Computed values

* Ba3VIr2O9 (space group P63/mmc): PBE+U formation energy per atom -2.32 eV atom⁻¹